[transition-state theory on ωB97M-V//r2SCAN+rVV10] amorphous SiO2 with a methylated surface, used as a model of SiOCH, having 2.8 Si-CH3 and 1.4 OH per square nanometer, reaction O-H* + Ru(tmm)(CO)3 → O-Ru(CO)3(tmm·H)* (Ru(tmm)(CO)3 = tricarbonyl(trimethylenemethane)ruthenium) at a full inhibitor layer of butylphosphonic acid (bound by BuPO3H2 + OH* → PC4H10O3* + H2O; 0.7 per nm²), surface cell area 1.45 nm², p = 10 Pa (remark: not checked against measurements; one patch of a glass that a learned potential made; the slab may have a lower form; with estimated vibrations): Arrhenius activation energy referenced to the adsorbed state at 250 °C = 1.71 eV, log10 of the rate constant from the adsorbed state in s⁻¹ at 250 °C = -3.4, log10 of the backward rate constant (s⁻¹) at 250 °C = 1.1, log10 of the forward turnover frequency in s⁻¹ at 250 °C, neglecting the reverse reaction = -11.6